DFT-HSE06 run on 2H-AlN, Ca replacing Al paired with Ca replacing Al, charge -1, spin 1/2, about Cs symmetry, nucleus: Al with 4 N at 1.84 to 1.91 Å, 2.99 Å from the atom with the most spin (remark: the isotropic part lacks core polarization) finished: smallest-magnitude principal value of the ²⁷Al hyperfine tensor = 0.01 MHz, aluminum-27 A-tensor principal value ranked second by magnitude = 0.07 MHz, largest-magnitude principal value of the ²⁷Al hyperfine tensor = 1.43 MHz